DFT results

We ran DFT (PBEsol) on a (010)-oriented surface of N₃Ti₂Zr (space group Immm, orthorhombic) (6.5 Å film) and found that its near-Fermi-level density of states (DOS, window half-width ≈ 0.2 eV) is 0.373 states/eV per atom.

We ran DFT (PBE) on a (0001)-oriented surface of Mo₄Ta (space group R-3m, rhombohedral) (13.7 Å film) and found that its near-Fermi-level density of states (DOS, window half-width ≈ 0.2 eV) is 0.718 states/eV per atom.

When the (110) surface of SrPd2BiP (space group I4mm) (6.6 Å film) is calculated with DFT (r2SCAN), the near-Fermi-level density of states (DOS, window half-width ≈ 0.2 eV) is 0.372 states/eV per atom.

We ran DFT (PBE) on a (010)-oriented surface of ordered WGe₀.₅Si₁.₅ (space group Amm2, orthorhombic) (9.1 Å film) (remark: doubtful) and found that its near-Fermi-level density of states (DOS, window half-width ≈ 0.2 eV) is 0.490 states/eV per atom.

When NbO₄Ti (space group Cmmm, orthorhombic) is calculated with DFT (LDA), the near-Fermi-level density of states (DOS, window half-width ≈ 0.2 eV) is 0.564 states/eV per atom.

When a (100)-oriented surface of CoHfNiSi₂ (space group I-4m2, tetragonal) (3.7 Å film) is calculated with DFT (r2SCAN), the near-Fermi-level density of states (DOS, window half-width ≈ 0.2 eV) is 0.543 states/eV per atom.

When a (010)-oriented surface of Ga (space group Cmce, orthorhombic) (7.7 Å film) is calculated with DFT (LDA) (remark: doubtful), the near-Fermi-level density of states (DOS, window half-width ≈ 0.2 eV) is 0.441 states/eV per atom.

We ran DFT (LDA) on ClY (space group R-3m, rhombohedral) and found that its near-Fermi-level density of states (DOS, window half-width ≈ 0.2 eV) is 1.769 states/eV per atom and its average vF is 0.839 10⁵ m/s.

We ran optB88-vdW on TaSnSe4 (space group P2/m) and found that its near-Fermi-level density of states (DOS, window half-width ≈ 0.2 eV) is 0.444 states/eV per atom.

We ran DFT (LDA) on a (0001)-oriented surface of Mn₃Sn (space group P6₃/mmc, hexagonal) (8.5 Å film) and found that its near-Fermi-level density of states (DOS, window half-width ≈ 0.2 eV) is 1.118 states/eV per atom, its degree of spin polarisation around EF is -7.73 % and its largest local spin magnetic moment μ_spin is 3.200 μ_B.

We ran DFT (r2SCAN) on the (11-20) surface of In2Bi (space group P-6m2) (5.4 Å film) and found that its near-Fermi-level density of states (DOS, window half-width ≈ 0.2 eV) is 0.390 states/eV per atom.

We ran DFT (LDA) on a (110)-oriented film of Cu (about 9 Å thick, with Au for the outermost Cu) (remark: doubtful) and found that its near-Fermi-level density of states (DOS, window half-width ≈ 0.2 eV) is 0.281 states/eV per atom.

We ran DFT (PBE) on a (001)-oriented surface of Mg₂Zn (space group C2/c, monoclinic) (7.5 Å film) and found that its near-Fermi-level density of states (DOS, window half-width ≈ 0.2 eV) is 0.449 states/eV per atom.

We ran DFT (LDA) on a (010)-oriented surface of B27 SiTi (3.6 Å film) and found that its near-Fermi-level density of states (DOS, window half-width ≈ 0.2 eV) is 0.921 states/eV per atom.

When a (001)-oriented surface of CoNiSi₂ (space group P2₁, monoclinic) (4.4 Å film) is calculated with DFT (PBEsol), the near-Fermi-level density of states (DOS, window half-width ≈ 0.2 eV) is 0.576 states/eV per atom.

We ran DFT (PBE) on the (11-20) surface of CrNiTe2 (space group P-3m1) (4.0 Å film) (remark: doubtful) and found that its near-Fermi-level density of states (DOS, window half-width ≈ 0.2 eV) is 0.449 states/eV per atom, its degree of spin polarisation around EF is 66.26 % and its largest local spin magnetic moment μ_spin is 2.979 μ_B.

When ordered ReSi₀.₅Ge₀.₅ (space group P2₁, monoclinic) is calculated with PBEsol+SOC, the near-Fermi-level density of states (DOS, window half-width ≈ 0.2 eV) is 0.716 states/eV per atom.

We ran DFT (PBE) on the (111) surface of La3Mg (space group Pm-3m) (8.7 Å film) and found that its near-Fermi-level density of states (DOS, window half-width ≈ 0.2 eV) is 1.362 states/eV per atom.

When a (010)-oriented surface of AgAlCu (space group Imm2, orthorhombic) (7.9 Å film) is calculated with DFT (r2SCAN), the near-Fermi-level density of states (DOS, window half-width ≈ 0.2 eV) is 0.305 states/eV per atom.

When a (110)-oriented surface of Ag₂Mg (space group C2/m, monoclinic) (8.9 Å film) is calculated with DFT (LDA) (remark: doubtful), the near-Fermi-level density of states (DOS, window half-width ≈ 0.2 eV) is 0.323 states/eV per atom.

We ran DFT (LDA) on a (101)-oriented surface of As₂Fe₂Sr (space group I4/mmm, tetragonal) (7.5 Å film) and found that its near-Fermi-level density of states (DOS, window half-width ≈ 0.2 eV) is 0.911 states/eV per atom, its degree of spin polarisation around EF is -28.68 % and its largest local spin magnetic moment μ_spin is 2.032 μ_B.

We ran PBEsol+U on a (001)-oriented film of CaGe (about 8 Å thick, with Gd for the outermost Ca) (remark: doubtful) and found that its near-Fermi-level density of states (DOS, window half-width ≈ 0.2 eV) is 0.471 states/eV per atom and its degree of spin polarisation around EF is 52.47 %.

When a (010)-oriented surface of B₂FeNi (space group Amm2, orthorhombic) (7.1 Å film) is calculated with DFT (PBEsol), the near-Fermi-level density of states (DOS, window half-width ≈ 0.2 eV) is 0.589 states/eV per atom, the degree of spin polarisation around EF is -21.73 % and the largest local spin magnetic moment μ_spin is 1.940 μ_B.

When a (10-10)-oriented surface of AgCoSb₂ (space group P-3m1, trigonal) (13.9 Å film) is calculated with DFT (PBEsol), the near-Fermi-level density of states (DOS, window half-width ≈ 0.2 eV) is 0.621 states/eV per atom.

We ran BLYP on Ti3N2 (space group R-3c) and found that its near-Fermi-level density of states (DOS, window half-width ≈ 0.2 eV) is 0.455 states/eV per atom.

We ran DFT (PBEsol) on a (010)-oriented surface of LiNaO₄Ti₂ (space group C2/m, monoclinic) (4.4 Å film) and found that its near-Fermi-level density of states (DOS, window half-width ≈ 0.2 eV) is 0.153 states/eV per atom.

When a (110)-oriented surface of AlNiRuTa (space group P4mm, tetragonal) (8.4 Å film) is calculated with WC, the near-Fermi-level density of states (DOS, window half-width ≈ 0.2 eV) is 0.735 states/eV per atom.

We ran DFT (PBEsol) on a (100)-oriented surface of Bi₂CaMn (space group P4/nmm, tetragonal) (9.0 Å film) (remark: not the ground state) and found that its near-Fermi-level density of states (DOS, window half-width ≈ 0.2 eV) is 0.656 states/eV per atom, its degree of spin polarisation around EF is 23.67 % and its largest local spin magnetic moment μ_spin is 3.169 μ_B.

We ran DFT (PBE) on a (100)-oriented film of NbW (about 10 Å thick, with Ni for the outermost Nb) and found that its near-Fermi-level density of states (DOS, window half-width ≈ 0.2 eV) is 1.051 states/eV per atom.

When CoCu₂ (space group P-3m1, trigonal) is calculated with revPBE, the near-Fermi-level density of states (DOS, window half-width ≈ 0.2 eV) is 0.770 states/eV per atom, the average vF is 4.075 10⁵ m/s, the degree of spin polarisation around EF is -59.00 % and the largest local spin magnetic moment μ_spin is 1.665 μ_B.

We ran vdW-DF-cx on a (110)-oriented surface of Ni₃Sb₂Sn₂ (space group C2/m, monoclinic) (11.3 Å film) and found that its near-Fermi-level density of states (DOS, window half-width ≈ 0.2 eV) is 0.361 states/eV per atom.

When a (001) film of RhGe (about 10 Å thick, with Sb for the outermost Ge) is calculated with DFT (PBE), the near-Fermi-level density of states (DOS, window half-width ≈ 0.2 eV) is 0.508 states/eV per atom.